Calculated properties

amorphous multicomponent oxide with In, Ga and Zn cations in a mole ratio of 4:2:3, O atom (bonded to 2 In and 2 Zn; 2.77 Å from the defect) at an O vacancy (charge 0; the missing O was bonded to 2 In and 1 Ga; nearest metals Ga at 1.4 Å, In at 1.8 Å, In at 2.3 Å, Zn at 2.7 Å and Zn at 3.4 Å) by DFT-r2SCAN (remark: not checked against measurements; a learned potential made the glass; with the core hole its sign may differ) -> initial-state ΔBE(O 1s) vs. the O mean in the defect-free film -0.06 eV, initial-state O 1s core-level shift (CLS) from the same atom's binding energy in the pristine structure -0.01 eV